crystal  space group  system  functional  remark  result
RhCo  P-6m2  +1% biaxial strain in the (0001) plane  LDA  doubtful  atomic volume 12 Å3/atom
Nb1 S8 W3  #25  -  rev-vdW-DF2  -  formation energy -1.0 eV/atom
Bi2 Cd2 O7  #227  -  PBE  -  electronic density of states near the Fermi level (within about 0.4 eV) 0.120 states/eV per atom
Hg3 Se1 Te2  #21  -  LDA  -  calculated VBM–CBM gap 0.0 eV
Ru3 Si3 V1 Zr2  #38  -  SevenNet-0 (machine-learned potential)  -  lowest zone-center optical phonon frequency (negative if imaginary) 97.43 cm-1
FeCoNi2B2  Fmm2  +2.4% uniaxial strain along [010]  RPBE  -  electronic density of states near the Fermi level (within about 0.2 eV) 0.808 states/eV per atom; spin polarisation in the vicinity of the Fermi level -36.07 %; highest spin magnetic moment among all atomic sites 2.116 μ_B
Al2 As1 In1 N2  #119  -  LDA  -  density 4.943 g/cm3; mean nearest-neighbour (NN) spacing 2.059 Å; a-axis lattice constant 3.464 Å; length of lattice vector c 15.21 Å; mean distance d_avg of the 4 nearest atoms from the In site 2.155 Å
Sn2Si2Ge3C  Cm  +3% biaxial strain in the (100) plane, other dimensions held  PET-OMat-S (machine-learned potential)  -  strain-induced change in total energy 17.29 meV per atom; mean in-plane stress σ_∥ (positive = tensile) 3.893 GPa
C5 W1 Zr4  #166  -  PBE  -  atomic volume 12 Å3/atom
B2 AuZn  Pm-3m  -  r2SCAN  without LO-TO splitting  top zone-centre optical mode 137 cm-1
LaScO3  P3m1  on the lattice of LaLuO3  PBE  -  elastic constant C11 161.7 GPa; elastic constant C12 104.3 GPa; elastic constant C13 42.28 GPa; elastic constant C33 73.91 GPa; elastic constant C44 44.70 GPa
Sn3Ge3Si2  Pmm2  +2% uniaxial strain along [010]  PBEsol  -  calculated VBM–CBM gap 0.0 eV